| crystal | symmetry | case | theory | remark | result |
|---|---|---|---|---|---|
| rhombohedral yttrium oxide fluoride | - | Ni-on-Y substitution (Ni_Y) | DD-RSH-CAM | - | distance from the Ni atom to its nearest neighbour, O (charge -2) 1.99 Å; displacement of the Ni atom from the lattice site (charge -2) 1.02 Å; distance from the Ni atom to its nearest neighbour, O (charge -3) 2.01 Å; displacement of the Ni atom from the lattice site (charge -3) 1.15 Å |
| monoclinic gallium sesquioxide | - | complex formed by a Ca-on-Ga substitution and a Ga vacancy (Ca_Ga–V_Ga), first Ga site 4-coordinate by O, mean 1.84 Å, second Ga site 6-coordinate by O, mean 2.00 Å, spin-only moments 2 μB (charge 0) and 1 μB (charge -1) | DD-r2SCAN | the same atoms are lower as another defect; from an extrapolated curve; such barriers missed their lab check, and real ones can be far lower | classical capture barrier from the configuration-coordinate curves (electron capture at charge 0) 0.45 eV |
| HfO2 (hafnium(IV) oxide) | Pca21 | Lu-on-Hf substitution (Lu_Hf), charge +1, spin 1, about C1 symmetry, nucleus: Hf with 7 O at 2.05 to 2.21 Å, 2.16 Å from the atom with the most spin | PBEsol on HSE06 geometries | a lower, rearranged state exists; the electron may be partly the host's own; the isotropic part lacks core polarization | isotropic ¹⁷⁷Hf hyperfine coupling a -7.83 MHz; axial ¹⁷⁷Hf hyperfine coupling b (A∥ = a + 2b) 0.25 MHz |
| F/NH-terminated β-Si3N4(0001) (6.0 F/nm², 6.0 NH/nm²) | - | etch step (*N)SiF3 + HF(g) → *NH + SiF4(g) (HF breaking the last Si-N back bond; once the site has reacted with 2 HF), A_cell = 1.50 nm² | HSE06-D3(BJ)//r2SCAN+rVV10 | one edge is a state of the slab's back | calculated gap of the thin slab with its surface states (before the step) 4.99 eV; highest occupied level of the slab (before the step, relative to vacuum) -7.04 eV; lowest unoccupied level of the slab (before the step, relative to vacuum) -2.06 eV; calculated gap of the thin slab with its surface states (after the step, with any gaseous product gone) 5.03 eV; highest occupied level of the slab (after the step, with any gaseous product gone, relative to vacuum) -6.73 eV; lowest unoccupied level of the slab (after the step, with any gaseous product gone, relative to vacuum) -1.70 eV |
| non-crystalline Ga-Zn oxide of metal composition Ga:Zn = 2:1 | - | Zn atom (with a share of the trapped electrons; neighbours O at 2.01, 2.10 and 2.11 Å; nearest metal Ga at 2.40 Å; 1.58 Å from the defect) at an O vacancy with one H 2.5 Å away (charge -1; as H on metal; the missing O was bonded to 2 Ga and 2 Zn; the metals nearest to the vacant site are Zn at 1.6 Å, Ga at 2.1 Å, Ga at 2.2 Å, Zn at 2.4 Å and Ga at 3.6 Å) | r²SCAN | not checked against measurements; a learned potential made the glass; metals trap two of the electrons; without the cell's charged background, about 0.2 eV higher per unit of positive charge; with the core hole its sign may differ | initial-state Zn 1s binding-energy shift (relative to its element's mean in the defect-free film) 0.64 eV; initial-state Zn 1s binding-energy shift (relative to the same atom without the defect) 0.44 eV |
| interstitial O near the interface of SiO2 on 4H-SiC(11-20) | - | 1.4 Å into the 4H-SiC from interface 1, bonded to 2 Si at charge +2, bonded to 3 Si at charge -2 | TASK | one site in one model; includes a wider rearrangement of the stack; its rebonding leaves an atom further out short of a bond; the defect moves or rebonds away from this site; the same calculation in HSE06 missed its lab check | effective correlation energy U (charge +1) 0.99 eV; effective correlation energy U (charge 0) 2.93 eV |
| hydroxyl-covered anatase TiO2(001) with a terminal OH density of 4.7 × 10¹⁴ cm⁻² | - | N atom (bonded to 2 C and Hf, and to Ti of the surface) of intact adsorbed HfCp(NMe2)3, at a coverage of 0.78/nm² | PBEsol ΔSCF on r2SCAN+rVV10 geometries | its lab check passed, but had no case like this; the real surface's full reconstruction is left out; at best metastable, as a reacted form is lower | core-level N 1s binding energy (from the vacuum level of the adsorbate-free surface, calibrated to one measured line) 403.90 eV |
| substrate-free ZrO2 film with a thickness of 8 cation layers, cut parallel to the (011) plane of the polar Pca21 crystal | - | c as the polar axis, uptake of 3 HCl per surface in a 38 Å² cell | r2SCAN+rVV10 | not checked against measurements; it may have no barrier to the lower form; only metastable | change from the bulk in the spacing between cation layers 7 and 8 (counted from the polarization's positive face) -0.6 % |
| Ge(100)-2×1 surface saturated with H–Ge–Ge–SH dimers, all oriented the same way within a row | - | adsorbed product of the step S-H* + Hf(NMe2)4 → S-Hf(NMe2)3* + HNMe2, at a coverage of 0.78/nm² | r2SCAN on r2SCAN+rVV10 geometries | the product may have lower forms | shift of the vacuum level by the adsorbate (relative to the adsorbate-free surface) -0.76 eV |
| non-crystalline In-Ga oxide of metal composition In:Ga = 3:1 | - | O atom (bonded to 2 In and 1 Ga; 2.44 Å from the defect) (the lower in coupling of 2 such) at interstitial H (charge -1; as H on metal; nearest metals In at 2.0 Å, In at 2.1 Å, In at 2.1 Å, In at 2.4 Å and In at 4.0 Å) | r²SCAN | such values missed their lab check; a learned potential made the glass; usually not the lowest form at this charge | quadrupole coupling C_Q of ¹⁷O 4.81 MHz; field-gradient asymmetry η 0.35 |
| non-crystalline In-Ga oxide of metal composition In:Ga = 1:5 | - | O atom (bonded to 3 Ga; 2.84 Å from the defect) at an O vacancy holding two H (charge 0; as two H on metals; the missing O was bonded to 1 In and 2 Ga; nearest metals Ga at 1.6 Å, Ga at 2.1 Å, In at 2.4 Å, Ga at 3.2 Å and Ga at 3.6 Å) | r²SCAN | such values missed their lab check; a learned potential made the glass | quadrupole coupling C_Q of ¹⁷O 5.51 MHz; field-gradient asymmetry η 0.13 |
| amorphous InGaZnO4 cooled from the melt at 3 K/ps | - | Ga atom (bonded to 4 O; 3.18 Å from the defect) at an O vacancy with one H 3.4 Å away (charge -1; as H on metal; the missing O was bonded to 2 Ga and 2 Zn; the metals nearest to the vacant site are Zn at 1.3 Å, Zn at 1.6 Å, Ga at 2.3 Å, In at 2.8 Å and Ga at 3.2 Å) | r²SCAN | such values missed their lab check; a learned potential made the glass; it may ionize in a larger cell; metals trap two of the electrons, and in HSE06 such forms are almost never as stable as charge +1 | quadrupole coupling C_Q of ⁷¹Ga 21.0 MHz; field-gradient asymmetry η 0.76 |